HSE run on Gd₂Si₂O₇ (C2/m), point defect In_Si, sublattice concentration 1/6 (remark: doubtful: the result may owe much to the strain of another method's geometry) finished: theoretical widest gap near the Fermi level = 5.160 eV, theoretical gap between filled and empty levels = 0.614 eV
DSH run on Zn₃Ga₂Ge₃N₈ (P4̄), point defect C_N (next to 1 Ga, 2 Ge and 1 Zn), sublattice concentration 1/16 finished: theoretical widest gap near the Fermi level = 1.309 eV, theoretical gap between filled and empty levels = 1.127 eV, net spin moment of the cell = 1 μB, largest spin moment on one atom = 0.416 μB
v2-sregTM run on hexagonal delafossite ScCuO₂, point defect Se_O, sublattice concentration 1/16 finished: theoretical widest gap near the Fermi level = 1.846 eV, theoretical gap between filled and empty levels = 1.846 eV [lab value: undoped ScCuO2 (phase not stated): optical gap 3.3 eV]
HISS+SOC run on Na₂PdS₂ (Cmc2₁), point defect O_S (5-fold site), sublattice concentration 1/20 finished: theoretical widest gap near the Fermi level = 2.659 eV, theoretical gap between filled and empty levels = 2.659 eV
r2SCAN+rVV10 run on KGa₃ (F222), point defect Ge_Ga (4-fold site), sublattice concentration 1/18 finished: theoretical widest gap near the Fermi level = 0.359 eV, theoretical gap between filled and empty levels = 0.000 eV
B1WC run on YInSe₃ (R3̄) finished: theoretical widest gap near the Fermi level = 2.142 eV, theoretical gap between filled and empty levels = 2.142 eV
CAM-B3LYP run on AgBiW₂O₈ (C2/m) finished: theoretical widest gap near the Fermi level = 6.737 eV, theoretical gap between filled and empty levels = 6.737 eV
HSE run on FrOsF₆ (R3̄), point defect Fᵢ (q = 0), 24 atoms/cell (remark: doubtful) finished: theoretical widest gap near the Fermi level = 2.141 eV, theoretical gap between filled and empty levels = 1.184 eV, net spin moment of the cell = 8 μB, largest spin moment on one atom = 2.339 μB
HSE run on GeS₂ (Pc), point defect Br_S (site 7 of 12), sublattice concentration 1/24 (remark: doubtful: a missing or small moment may come from starting with too little spin, or none) finished: theoretical widest gap near the Fermi level = 1.697 eV, theoretical gap between filled and empty levels = 0.000 eV, net spin moment of the cell = 0.000 μB, largest spin moment on one atom = 0.000 μB [lab value: undoped GeS2 (amorphous): optical gap 3.2 eV (298 K, approximate)]
GGA-PBEsol run on RbAgC2 (P4/mmm), As substituting for C, 1 in 16 finished: theoretical widest gap near the Fermi level = 1.660 eV, theoretical gap between filled and empty levels = 0.048 eV
GGA-PBEsol run on LaBiO₂Te (I4mm), point defect Bi_La (q = 0), 25 atoms/cell finished: theoretical widest gap near the Fermi level = 0.878 eV, theoretical gap between filled and empty levels = 0.878 eV
HSE run on CdSbP (C2), point defect Te_Sb, sublattice concentration 1/8 finished: theoretical widest gap near the Fermi level = 0.629 eV, theoretical gap between filled and empty levels = 0.000 eV